Computed values

* CmCl3 (P6_3/m, hexagonal): DFT-PBEsol calculated band gap 2.54 eV